- SnBaK₂I₆ (R3, no. 146), +1.6% uniaxial strain along [11-20], other dimensions held: PBEsol strain energy Es 0.779 meV atom⁻¹, uniaxial stress (+ tensile, − compressive) 0.331 GPa
- CdGaSbTe (R3m), +2.25% biaxial strain in the (0001) plane: optB88-vdW strain energy Es 7.774 meV atom⁻¹, direction-averaged in-plane stress σip (positive for tension) 1.491 GPa
- HZnOF (Pnma), +3% shear strain between [100] and [010]: optPBE-vdW strain energy Es 0.798 meV atom⁻¹, shearing stress (τ) 0.852 GPa
- InCuSr₂O₃S (P4/nmm, no. 129), -0.8% biaxial strain in the (001) plane: PBEsol strain energy Es 1.161 meV atom⁻¹, direction-averaged in-plane stress σip (positive for tension) -1.469 GPa
- AlIn₃As₂Sb₂ (Cmm2, no. 35), -1% uniaxial strain along [010]: PBEsol strain energy Es 0.631 meV atom⁻¹, uniaxial stress (+ tensile, − compressive) -0.635 GPa
- full-Heusler AlFeCo₂, -1.2% uniaxial strain along [001]: EAM (force field) strain energy Es 0.575 meV atom⁻¹, uniaxial stress (+ tensile, − compressive) -1.263 GPa
- GaIn₂P₃ (I4̄m2, no. 119), -2.25% biaxial strain in the (001) plane, other dimensions held: vdW-DF2 strain energy Es 9.586 meV atom⁻¹, direction-averaged in-plane stress σip (positive for tension) -2.736 GPa
- cubic double perovskite strontium aluminum niobate, +3% biaxial strain in the (111) plane: PBEsol strain energy Es 23.11 meV atom⁻¹, direction-averaged in-plane stress σip (positive for tension) 10.38 GPa